Calculated properties

According to harmonic transition-state theory on rev-vdW-DF2, CH3CH2CH2* → CH3CHCH2* + H* on the Mo/N-terminated β-Mo2N(001) surface (remark: this method missed its lab check on barriers) has a log10(k1/s⁻¹), forward step, T = 200 °C of 10.3, a log10(k1/s⁻¹), forward step, T = 300 °C of 10.8, a log10(k1/s⁻¹), forward step, T = 400 °C of 11.1 and a log10 of the backward rate constant in site⁻¹ s⁻¹ at 300 °C and unit coverages of 5.7. According to harmonic transition-state theory on rev-vdW-DF2, the elementary step AlCl* → Al* + Cl* on Al/Ni-terminated NiAl(110) (remark: this method missed its lab check on barriers; the saddle has no imaginary mode on a rigid slab) has a log10(k1/s⁻¹), forward step, T = 200 °C of 0.6, a log10(k1/s⁻¹), forward step, T = 300 °C of 2.6, a log10(k1/s⁻¹), forward step, T = 400 °C of 4.1, a log10 of the backward rate constant in site⁻¹ s⁻¹ at 300 °C and unit coverages of 12.1 and a log10 γ at 300 °C, γ = reaction probability per gas-surface collision of 0.0. At the harmonic transition-state theory on rev-vdW-DF2 level, the elementary step MoCl* + H* → Mo* + HCl* on Mo5Si3(110) with Si termination (remark: this method missed its lab check on barriers; the saddle is mainly another motion than the bond's breaking) shows a log10 of the forward rate constant in s⁻¹ at 200 °C, per site at unit coverages of -12.6, a log10 of the forward rate constant in s⁻¹ at 300 °C, per site at unit coverages of -7.9, a log10 of the forward rate constant in s⁻¹ at 400 °C, per site at unit coverages of -4.6 and a log10 of the backward rate constant in site⁻¹ s⁻¹ at 300 °C and unit coverages of 12.8. According to harmonic transition-state theory on rev-vdW-DF2, the reaction Rh(Cp)* + H* → Rh* + CpH* on Rh(211) (remark: this method missed its lab check on barriers; only an estimate, as no saddle converged) has a log10 of the forward rate constant in s⁻¹ at 200 °C, per site at unit coverages of 3.6, a log10 of the forward rate constant in s⁻¹ at 300 °C, per site at unit coverages of 5.2, a log10 of the forward rate constant in s⁻¹ at 400 °C, per site at unit coverages of 6.4 and a log10 of the backward rate constant in site⁻¹ s⁻¹ at 300 °C and unit coverages of 10.1.